crystal, system, theory, remark, result
"GaN(0001), with three F for every four top Ga atoms", "ligand transfer F* + Si(CH3)4 → CH3* + SiF(CH3)3, which hands CH3 to a top Ga atom (originally bonded to 3 N and 3 F), 1.40 nm² cell", rev-vdW-DF2//r²SCAN+rVV10, not checked against measurements; other bonds change too; the polar slab has an unscreened field, energy of the separated products relative to the separated reactants -0.76 eV; ΔE_des of the gaseous product 0.58 eV
elementary step CHCHCC* → CCHCC* + H* at the Al/Ru-terminated (110) surface of RuAl, -, r²SCAN+rVV10//rev-vdW-DF2, not checked against measurements; the slab's lower magnetic state isn't used, ΔrE for separately adsorbed species -0.01 eV
"Zn–(Me-amd) bond cleavage in Zn(Me-amd)* on Co(0001), giving Zn* + Me-amd*", "Me-amd: N,N'-dimethylacetamidinate", rev-vdW-DF2, this method puts whole depositions too far uphill, ΔrE for separately adsorbed species -0.47 eV
reaction Co(acac)2* → Co(CH3C(O)CHC(CH2)O)(acac)* + H* on Al/Co-terminated CoAl(110), acac: acetylacetonate, rev-vdW-DF2, this method puts whole depositions too far uphill; the program warned about an electronic state, ΔrE for separately adsorbed species -0.17 eV
the reaction CH3CHCH* → CH3CCH* + H* on Ni/Si-terminated NiSi(010) (axes b < a < c), -, optB88-vdW//rev-vdW-DF2, not checked against measurements, ΔrE for separately adsorbed species -0.16 eV
reaction AlH2(Cp)* → AlH(Cp)* + H* on Al-terminated D023-ZrAl3(110), -, RPBE//rev-vdW-DF2, this method puts whole depositions too far uphill, ΔrE for separately adsorbed species 0.17 eV
the reaction CH2CHCHCH2* → CH2CHCHCH* + H* on Al-terminated Ni2Al3(10-11), -, RPBE//rev-vdW-DF2, not checked against measurements, ΔrE for separately adsorbed species 0.54 eV
Ni(tmeda)Cl2* + Al(CH3)2Cl* → Ni(tmeda)Cl* + Al(CH3)2Cl2* on the Al-terminated NiAl(100) surface, tmeda: tetramethylethylenediamine, r²SCAN+rVV10//rev-vdW-DF2, this method puts whole depositions too far uphill, ΔrE for separately adsorbed species 0.27 eV
reaction Al(C2H5)2(acac)* → Al(C2H5)2* + acac* on Al/Cu-terminated η2-CuAl(001) (axes b < c < a), acac: acetylacetonate, r²SCAN+rVV10//rev-vdW-DF2, this method puts whole depositions too far uphill, ΔrE for separately adsorbed species 0.85 eV
elementary step Rh(C2H4)2* + * → Rh(C2H4)* + C2H4* on Rh(100), -, optB88-vdW//rev-vdW-DF2, this method puts whole depositions too far uphill, ΔrE for separately adsorbed species -0.06 eV
reaction CuI* + H* → Cu* + HI* on Al-terminated θ-CuAl2(001) precovered with 19.2 H per nm², lateral cell area: 1.46 nm², r²SCAN+rVV10//rev-vdW-DF2, this method puts whole depositions too far uphill; the surface itself rearranges, ΔrE for separately adsorbed species 1.41 eV
*CHCHCC(O)CH2CH2CC → *CCHCC(O)CH2CH2CC + *H over Ir(100), -, RPBE//rev-vdW-DF2, not checked against measurements, ΔrE for separately adsorbed species 0.27 eV
bixbyite-structure In2O3(111) surface hydroxylated with 3.4 bridge-bonded OH per nm², "reaction O-InMe2* + H2O2 → O-InMe(OMe)* + H2O (oxidant's insertion; following O-H* + InMe3 → O-InMe2* + CH4; the grafted In is bonded to one O and one OH of the surface), lateral cell area of 1.78 nm²", rev-vdW-DF2//r²SCAN+rVV10, not checked against measurements; other bonds change too, "reaction energy with both reactants and products at infinite separation -2.71 eV; reaction energy to the adsorbed product state, referenced to the separated reactants, before desorption -3.52 eV; energy of desorption of the gaseous product 0.81 eV"
surface reaction cyclo[CH2CH2CH2CH2CH2CH]* → cyclo[CH2CH2CH2CH2CHCH]* + H* over the Si-terminated (110) plane of Mo5Si3, -, RPBE//rev-vdW-DF2, not checked against measurements, ΔrE for separately adsorbed species -0.03 eV
elementary step CH3CH(CH3)O* → CH3CHCH3* + O* at the Si/Ti-terminated (0001) surface of Ti5Si3, -, rev-vdW-DF2, not checked against measurements; the program warned about an electronic state; an adsorbed atom has sunk below the surface, ΔrE for separately adsorbed species -2.36 eV
amorphous-phase GeO2, "reaction Ge-O + CH3OH → Ge-OCH3 + H-O of one molecule with one Ge-O bond, for one representative 1.76 Å Ge–O bond, attacked Ge coordinated by 4 O, leaving O by 2 Ge, Ge–O–Ge angle 116°", r²SCAN on r²SCAN+rVV10 geometries, the same calculation in r2SCAN+rVV10 missed its lab check on reaction energies; a learned potential made the glass, "reaction energy ΔE referenced to the isolated molecule and the bare glass, negative if favorable 0.58 eV"
reaction SiH2I2* → SiHI2* + H* on Si-terminated NbSi2(10-12) precovered with 7.8 CH3O per nm², lateral cell area: 1.53 nm², RPBE//rev-vdW-DF2, "not checked against measurements; the surface itself rearranges; it may split as it lands; includes a transfer of charge that depends on the cell, and is probably overstated", ΔrE for separately adsorbed species 0.58 eV
amorphous-phase Nb2O5, "reaction Nb-O + H2S → Nb-SH + H-O of one molecule with one Nb-O bond, one site picked for a low-lying product, d(Nb–O) = 1.83 Å, ∠Nb–O–Nb = 109°, attacked Nb bound to 5 O, leaving O to 2 Nb", PBE0-D3(BJ) on r²SCAN+rVV10 geometries, the same calculation in r2SCAN+rVV10 missed its lab check on reaction energies; a learned potential made the glass; other bonds change too; the search is unsure in glasses with a metal; the attacked bond doesn't fully break, "reaction energy ΔE referenced to the isolated molecule and the bare glass, negative if favorable -0.68 eV"
reaction Si2H6* → SiH3SiH2* + H* on Si-terminated IrSi(011) (axes b < a < c) precovered with 5.1 F per nm², lateral cell area: 1.57 nm², RPBE//rev-vdW-DF2, not checked against measurements; an adsorbed state may be short-lived; it may split as it lands; a bond is so stretched that an adsorbate may be little more than its pieces, ΔrE for separately adsorbed species -1.53 eV
amorphous-phase InGaZnO4, "reaction In-O + H2S → In-SH + H-O of one molecule with one In-O bond, one typical site with d(In–O) = 2.19 Å, CN(attacked In) = 6 O, CN(leaving O) = 4 In, ∠In–O–In = 108°, 112° and 139° to this bond", rev-vdW-DF2 on r²SCAN+rVV10 geometries, the same calculation in r2SCAN+rVV10 missed its lab check on reaction energies; a learned potential made the glass; other bonds change too; the search is unsure in glasses with a metal; the attacked bond doesn't fully break, "reaction energy ΔE referenced to the isolated molecule and the bare glass, negative if favorable 2.46 eV"
β-Si3N4(0001) slab capped with 6.0 NH2/nm² and 6.0 NH/nm², "etch step (*N)2(*NH)TiF + HCl(g) → (*N)2TiClF···*NH2 (HCl adding across the Ti-N back bond (to *NH); Ti in place of the reacting Si atom), 1.50 nm² slab model", HSE06-D3(BJ)//r²SCAN+rVV10, not checked against measurements, reaction energy from separated reactants to product -0.90 eV
"Si(100)-(2×1) slab fully H-capped at the dimers, one H per dimer atom", "etch step (*Si)SiBr3 + Br(g) → *Si• + SiBr4(g) (Br• breaking the last Si-Si back bond; once the site has reacted with 2 HBr), A = 1.18 nm² per surface cell", rev-vdW-DF2//r²SCAN+rVV10, not checked against measurements; the path was followed in a higher electronic state; without the halogen atom's spin-orbit coupling, "reaction energy to the adsorbed products, referenced to the separated reactants, excluding desorption -1.95 eV"
a-C:H with a hydrogen content of 36 at.% (simulation cell C96H54), "reaction C=C + NH3 → C(NH2)-CH of one molecule with one C=C bond, at one 1.35 Å bond picked as typical, with the attacked C bonded to 3 C, and the double bond's other C to 1 H and 2 C at angles of 120° and 124° to the bond", r²SCAN on r²SCAN+rVV10 geometries, the same calculation in r2SCAN+rVV10 missed its lab check on reaction energies; the glass is a bond-switching model, "reaction energy ΔE referenced to the isolated molecule and the bare glass, negative if favorable 1.03 eV"
"hydroxylated α-cristobalite SiO2(101) (single silanols, 4.9 OH/nm²)", "reaction O-Hf(OiPr)3* → O-HfH(OiPr)2* + Me2C=O (β-hydride elimination; following O-H* + Hf(OiPr)4 → O-Hf(OiPr)3* + iPrOH; the grafted Hf is bonded to one O and one OH of the surface), lateral cell size 1.63 nm²", r²SCAN+rVV10, not checked against measurements, "reaction energy to the separated products 2.77 eV; reaction energy to the adsorbed products, before desorption 1.66 eV; volatile by-product desorption energy 1.11 eV"